bare ruthenium(0001), tris(acetylacetonato)rhodium adsorbed on a full inhibitor layer of (dimethylamino)trimethylsilane (bound by SiMe3(NMe2) → SiC5H14N* + ½ H2; 1.9 per nm²), less one molecule per cell,, 1.57 nm² of surface per supercell
functional: r2SCAN+rVV10
shortest distance from the molecule's O to the surface's Ru: 2.11 Å
shortest distance from the molecule's C to the surface's Ru: 2.14 Å
vertical distance of the precursor's Rh above the undisturbed layer's highest heavy atom: -1.3 Å
Bader net charge of the adsorbate: -1.12 e